Computed values

rev-vdW-DF2 run on adsorbed SiH(CH₃)₃ on Mo(110) with preadsorbed (CH₃)₃CN at 2.9 per nm², simulation cell of 1.75 nm² in the surface plane (remark: this method missed its lab check on clean surfaces) finished: adsorption energy (negative if bound) = -0.38 eV
a mean-field microkinetic model on rev-vdW-DF2 (worse than guessing on published processes) run on W thermal ALD on W(110) with WBr₅ as the precursor and NH₃ as the co-reactant, doses: 10 Pa for 2 s then 100 Pa for 10 s, with 5 s purges (remark: this model missed its lab check; saturation is unsure, as dense layers rebuild the surface; no growth of W; that may be false, as this functional puts deposition too far uphill) finished: net W growth per cycle (300 °C) = 0.00 atoms/nm², net W growth per cycle (400 °C) = 0.00 atoms/nm²
LAK ΔSCF on r2SCAN geometries run on amorphous Ga-Zn-O with Ga:Zn = 2:1, O atom (neighbours Ga at 1.88 Å (which has 4 O), Ga at 1.88 Å (4 O), Ga at 2.03 Å (5 O); 3.34 Å from the defect) at an O vacancy (charge 0; the missing O was bonded to 2 Ga and 2 Zn; nearest metals Zn at 2.1 Å, Ga at 2.2 Å, Ga at 2.2 Å, Zn at 2.3 Å and Ga at 3.5 Å) (remark: not checked against measurements; a learned potential made the glass) finished: core-level O 1s binding-energy shift (relative to its element's mean in the defect-free film) = 0.05 eV
DFT (r2SCAN) run on beta-Si₃N₄, (V_{Si} + C_{Si}) complex, lowest formation energy configuration for each q (remark: the spin is unsure; the supercell may bias an open shell's anisotropy; not checked against measurements) finished: slope of the formation energy with tensile biaxial strain in the (001) plane (charge 0) = -81 meV/%, slope of the formation energy with tensile strain under uniaxial stress along [100] (charge 0, minimum over orientations) = -171 meV/%, slope of the formation energy with tensile strain under uniaxial stress along [100] (charge 0, maximum over orientations) = 135 meV/%
hybrid DFT (HSE06) run on 2H-MoSe2 (space group P63/mmc), vanadium (V, which isn't a vacancy) on Mo's site (remark: not converged with the cell's size; less sure for a partly filled d or f shell; this method missed its lab check) finished: transition level above valence band (0/-1) = 0.25 eV, transition level below conduction band (0/-1) = 1.16 eV
rev-vdW-DF2//r2SCAN+rVV10 run on FeF3(01-12) at its fivefold site, reaction Fe* + F* + SiCl4(g) → FeCl* + SiFCl3(g) at a top Fe atom (originally bonded to 5 F), 1.33 nm² cell (remark: not checked against measurements; a state may be metastable) finished: reaction energy of the ligand's uptake = -0.52 eV
hybrid DFT (HSE06) run on C (space group No. 227), (V_{C} + V_{C}) complex, overall spin moment 0 μB when the defect charge is +2, 1 μB when it is +1 (remark: such energies were too low in their lab check) finished: vertical emission energy if radiative (electron capture at charge +2) = 4.90 eV, vertical photoionization energy (electron release from charge +1) = 5.11 eV, vertical emission energy if radiative (hole capture at charge +1) = 0.18 eV, vertical photoionization energy (hole release from charge +2) = 0.40 eV
DD-PBE0 on HSE06 geometries run on alpha-Al₂O₃ (space group No. 167), (Y_{Al} + Mg_{Al}) complex, charge +2, spin 3/2, about C1 symmetry, nucleus: O with 3 Al at 1.87 to 2.02 Å, 4.75 Å from the atom with the most spin finished: isotropic ¹⁷O hyperfine coupling a = -17.0 MHz, axial ¹⁷O hyperfine coupling b (A∥ = a + 2b) = -38.2 MHz, quadrupole coupling eQVzz/h of ¹⁷O = -12.5 MHz, net spin on the atom (in its Voronoi cell) = 0.720 electrons
r2SCAN molecular dynamics run on reconstruction of clean monoclinic HfO₂(001) in which 2 Cl were then put in place of O at 2.8 per nm², recoil ejection of HfCl from the surface, outward-normal kick to the whole HfCl group incl. shared ligands, 4 Hf-O, 1 Hf-Cl and 1 Cl-Hf bonds to the surface, Hf 3.39 Å below the highest atom, 1.06 nm² cell, 0 K, one trajectory, 17.78 eV recoil, departing fragment = kicked atoms plus ligands that stayed on them, minus any that broke away (remark: may be off, as the trajectory didn't conserve energy well) finished: force pulling the departing fragment back (at 14.46 fs) = 7.22 eV/Å, force pulling the departing fragment back (at 27.07 fs) = 7.53 eV/Å, force pulling the departing fragment back (at 44.39 fs) = 5.33 eV/Å, force pulling the departing fragment back (at 65.39 fs) = 3.55 eV/Å, force pulling the departing fragment back (at 86.39 fs) = 3.21 eV/Å, force pulling the departing fragment back (at 112.9 fs) = 2.08 eV/Å
HSE06 on r2SCAN geometries run on amorphous In-Ga-Zn oxide (In:Ga:Zn = 2:3:1), O atom (bonded to 1 In and 2 Ga; 2.52 Å from the defect) at an O vacancy holding two H (charge +2; as one H on metal and a hydroxyl; the missing O was bonded to 2 In and 1 Ga; nearest metals Ga at 1.8 Å, In at 2.1 Å, In at 2.5 Å, Ga at 2.9 Å and Zn at 3.1 Å) (remark: such values missed their lab check; a learned potential made the glass) finished: quadrupole coupling C_Q of ¹⁷O = 6.41 MHz
HSE06 (relaxed in HSE06) + transition-state theory with r2SCAN prefactors run on interstitial H in amorphous In-Sn-Zn oxide (In:Sn:Zn = 3:1:2), mean over sites (remark: a learned potential made the glass; not checked against measurements) finished: log10 of the lowest-barrier hop's rate per second (charge +1, the proton moves to another O, at 100 °C) = 5.8, log10 of the lowest-barrier hop's rate per second (charge +1, the proton moves to another O, at 250 °C) = 7.8, log10 of the lowest-barrier hop's rate per second (charge +1, the proton moves to another O, at 400 °C) = 9.0
harmonic transition-state theory on RPBE//rev-vdW-DF2 run on the reaction Ta(CH3O)4(NH2)* → Ta(CH3O)3(NH2)* + CH3O* on N-terminated ε-TaN(10-11) finished: log10 of the backward rate constant in s⁻¹ (300 °C, per site at unit coverages) = -0.5
RPBE//rev-vdW-DF2 run on reaction Mo(N(CH3)2)4* → Mo(N(CH3)2)3* + N(CH3)2* on Si-terminated tetragonal MoSi2(112) precovered with 19.4 Mo per nm², simulation cell of 1.65 nm² in the surface plane finished: activation barrier from the adsorbed reactant = 0.24 eV, energy of the transition state relative to the gas-phase reactant = -1.79 eV
RPBE//rev-vdW-DF2 run on reaction AlH3(N(CH3)3)* → AlH3* + N(CH3)3* on Al/Ir-terminated IrAl(110) precovered with 2.9 PF3 per nm², simulation cell of 1.02 nm² in the surface plane (remark: only an estimate, as no saddle converged) finished: energy of the transition state relative to the gas-phase reactant = -1.06 eV, energy of the transition state less that on the clean surface, both relative to the gas = 0.98 eV
PBEsol on r2SCAN geometries run on Zr_i in amorphous TaB₂, starting positions at the largest voids, after relaxation, mean over sites (remark: the same calculation in r2SCAN missed its lab check; a learned potential made the glass; single hops understate the barrier to diffusion) finished: barrier of the easiest single hop = 3.12 eV, solution energy at the easiest hop's saddle (against bulk Zr) = 2.50 eV
ωB97M-V//r2SCAN+rVV10 run on fivefold-coordinated site on ScF₃(100), ligand transfer F* + BCl3 → Cl* + BFCl2, which hands Cl to a top Sc atom (originally bonded to 5 F; already with 1 Cl in place of as many F), lateral cell area of 1.62 nm² (remark: not checked against measurements) finished: adsorption energy before reaction (negative if bound) = -1.44 eV, reaction energy (from the separated reactants to the separated products, in the surface's lowest form found) = -0.32 eV
PBEsol on HSE06 geometries run on zincite (ZnO), (N_{O} + Ga_{Zn}) complex, charge +1, spin 1/2, about Cs symmetry, nucleus: N with 1 Ga at 1.89 Å and 3 Zn at 1.99 to 2.15 Å, part of the defect and with the most spin finished: isotropic ¹⁴N hyperfine coupling a = 12.7 MHz, axial ¹⁴N hyperfine coupling b (A∥ = a + 2b) = 19.8 MHz, quadrupole coupling eQVzz/h of ¹⁴N = 2.97 MHz, net spin on the atom (in its Voronoi cell) = 0.436 electrons
r2SCAN-D4/SMD//B3LYP-D4 with no outer waters run on [TiO(OH)₄]²⁻ + C₆H₅NO₂ ⇌ [TiO(C₆H₄NO₂)(OH)₃]²⁻ + H₂O in water, ligand, in any protonation state: picolinate (remark: not checked against measurements, and ωB97M-V/SMD's mean absolute error on binding constants is 9.3 log units) finished: log10 of the equilibrium constant at 25 °C = 8.1
r2SCAN+rVV10 run on unsupported 6-cation-layer ZrO₂ (101) slab cleaved from the tetragonal P42/nmc phase, 1×2 periodicity, unpassivated, Si substituted for Zr at 1 per 91 Å² cell in cation layer 2 from the surface, orientation indexed to a = 3.6 Å, b = 3.6 Å, c = 5.2 Å (remark: this method missed its lab check) finished: segregation energy from the film's middle (negative if favorable) = -0.226 eV per Si
HSE06 on r2SCAN geometries run on am-Ga₂O₃, O atom (bonded to 3 Ga; 3.99 Å from the defect) at interstitial H (charge +1; as a hydroxyl; nearest metals Ga at 2.4 Å, Ga at 2.5 Å, Ga at 2.7 Å, Ga at 3.0 Å and Ga at 3.5 Å) (remark: such values missed their lab check; a learned potential made the glass; includes a lasting rearrangement of the glass) finished: quadrupole coupling C_Q of ¹⁷O = 5.75 MHz
transition-state theory with Eckart tunneling on PBE0-D3(BJ)//ωB97X-D3(BJ) run on the gas-phase protolysis SiF4 + H2O2 → SiF3OOH + HF (remark: the same calculation in ωB97M-V missed its lab check on rates) finished: log10 of the rate constant in cm³ molecule⁻¹ s⁻¹ (100 °C, high-pressure limit) = -29.1, log10 of the rate constant in cm³ molecule⁻¹ s⁻¹ (200 °C, high-pressure limit) = -25.8, log10 of the rate constant in cm³ molecule⁻¹ s⁻¹ (300 °C, high-pressure limit) = -23.6, log10 of the rate constant in cm³ molecule⁻¹ s⁻¹ (400 °C, high-pressure limit) = -22.0
r2SCAN+rVV10 run on bare AlN(10-10), C atom (in C12H10Co2O6; bonded to O and Co; one of 3 alike) of reacted dicobalt hexacarbonyl tert-butylacetylene (rearranged), coverage 0.59 per nm² (remark: other products may be lower) finished: bond length C-O = 1.14 Å, bond length C-Co = 1.78 Å, height above the adsorbate-free surface's top heavy atom = 2.4 Å
LAK on r2SCAN geometries run on amorphous InGaZnO_x (In/Ga/Zn molar ratio 1/3/6), Ga atom (neighbours O at 1.82, 1.89 and 1.93 Å; nearest metal Zn at 2.72 Å; 2.33 Å from the defect) with the most spin in its sphere at an O vacancy holding one H (charge 0; as H on metal; the missing O was bonded to 1 In, 2 Ga and 1 Zn; nearest metals Zn at 1.7 Å, Ga at 1.9 Å, Ga at 2.3 Å, In at 2.7 Å and Ga at 3.2 Å) (remark: not checked against measurements; a learned potential made the glass; it may ionize in a larger cell; the isotropic part lacks core polarization; this form is never the stable one in HSE06) finished: isotropic ⁶⁹Ga hyperfine coupling = 2273 MHz, principal ⁶⁹Ga hyperfine value (smallest in size) = 2207 MHz, principal ⁶⁹Ga hyperfine value (middle in size) = 2212 MHz, principal ⁶⁹Ga hyperfine value (largest in size) = 2402 MHz
G0W0@ωB97X-D3(BJ)//ωB97X-D3(BJ) run on gaseous BH3(thf), name: trihydrido(tetrahydrofuran)boron (remark: not checked against measurements) finished: binding energy of occupied level 12 (counted from the highest, with levels of like energy grouped) = 20.6 eV, binding energy of occupied level 13 (counted from the highest, with levels of like energy grouped) = 21.1 eV, binding energy of occupied level 14 (counted from the highest, with levels of like energy grouped) = 24.8 eV, binding energy of occupied level 15 (counted from the highest, with levels of like energy grouped) = 25.9 eV, binding energy of occupied level 16 (counted from the highest, with levels of like energy grouped) = 33.6 eV